Computed values

cubic Kr (space group Pm-3n), at p = 1.5 GPa | r²SCAN+D3(BJ) | wavenumber of the lowest-lying optical phonon at the Brillouin zone centre (negative if imaginary): 25.77 1/cm
monoclinic In2Ge2O7 (space group C2/m), in the Y2Ge2O7 lattice | r²SCAN+D3(BJ) | wavenumber of the lowest-lying optical phonon at the Brillouin zone centre (negative if imaginary): 66.26 1/cm | mean electronic dielectric constant ε_∞: 3.780 | long-wavelength refractive index n_∞ averaged over polarisation directions: 1.944
rhombohedral ordered Sn0.4Si0.1Ge0.5 (space group R3m), at p = 1 GPa | DFT (PBEsol) | wavenumber of the lowest-lying optical phonon at the Brillouin zone centre (negative if imaginary): 27.40 1/cm
SiC (space group P-6m2), -0.5% uniaxial strain along [11-20] | r²SCAN+rVV10 | wavenumber of the lowest-lying optical phonon at the Brillouin zone centre (negative if imaginary): 61.88 1/cm | average lattice thermal conductivity at 300 K: 82.09 W/m·K | lattice thermal conductivity κ_⊥ (normal to c) at 300 K: 120.8 W/m·K | c-axis lattice thermal conductivity at 300 K: 4.734 W/m·K | average κ_L at 300 K (isotopically pure): 83.88 W/m·K [expt.: SiC (6H, P63mc): thermal conductivity 4.9 W/(cm K) (single crystal, in the basal plane, 300 K, n-type, N impurity 1e17 per cm3, longitudinal heat flow); unstrained SiC (4H, P63mc): thermal conductivity 345 W/(m K) (single crystal, along c, 300 K, semi-insulating); unstrained SiC (phase not stated): thermal conductivity 4.9 W/(cm K) (substrate)]
trigonal ordered Sn0.25Si0.75 (space group P-3m1), +1.5% axial strain in the [0001] direction | DFT (PBEsol) | wavenumber of the lowest-lying optical phonon at the Brillouin zone centre (negative if imaginary): 46.57 1/cm | average lattice thermal conductivity at 300 K: 40.46 W/m·K | lattice thermal conductivity κ_⊥ (normal to c) at 300 K: 46.66 W/m·K | c-axis lattice thermal conductivity at 300 K: 28.06 W/m·K | average κ_L at 300 K (isotopically pure): 45.07 W/m·K
trigonal ordered Cd0.75Hg0.25S0.25Te0.75 (space group P3m1) | r2SCAN meta-GGA | wavenumber of the lowest-lying optical phonon at the Brillouin zone centre (negative if imaginary): 19.21 1/cm | average lattice thermal conductivity at 300 K: 1.412 W/m·K | lattice thermal conductivity κ_⊥ (normal to c) at 300 K: 1.562 W/m·K | c-axis lattice thermal conductivity at 300 K: 1.112 W/m·K | average κ_L at 300 K (isotopically pure): 1.423 W/m·K
Al4SeS3 (space group Cm), on the lattice of Ga4SeS3 | HSE06+D3(BJ) | wavenumber of the lowest-lying optical phonon at the Brillouin zone centre (negative if imaginary): 72.74 1/cm
tetragonal ordered CuIn0.5Ga0.5Te2 (space group I-42m), (001) in-plane biaxial strain of +1.5% | PET-MAD-S 1.6 (machine-learned potential) | wavenumber of the lowest-lying optical phonon at the Brillouin zone centre (negative if imaginary): 52.44 1/cm
rhombohedral MgCr2SnO6 (space group R3), in the MnCr2SnO6 lattice | DFT (PBEsol) | wavenumber of the lowest-lying optical phonon at the Brillouin zone centre (negative if imaginary): 187.2 1/cm
rhombohedral ScInS2 (space group R3m) | PET-OMat-S (machine-learned potential) | wavenumber of the lowest-lying optical phonon at the Brillouin zone centre (negative if imaginary): 47.38 1/cm
orthorhombic Ca2MgSbAs (space group Cmc2_1) | r2SCAN meta-GGA | wavenumber of the lowest-lying optical phonon at the Brillouin zone centre (negative if imaginary): 73.59 1/cm | average lattice thermal conductivity at 300 K: 1.562 W/m·K | average κ_L at 300 K (isotopically pure): 1.579 W/m·K
monoclinic KAsF4 (space group C2), (001) in-plane biaxial strain of +0.75% | r2SCAN meta-GGA | wavenumber of the lowest-lying optical phonon at the Brillouin zone centre (negative if imaginary): 89.30 1/cm | mean electronic dielectric constant ε_∞: 2.131 | long-wavelength refractive index n_∞ averaged over polarisation directions: 1.460